First-principles data

Q: What does PET-OMat-S (machine-learned potential) give for SrB2C2 in P4/mbm?
A: The lowest optical phonon frequency at Γ (imaginary shown as negative) is 118.4 1/cm.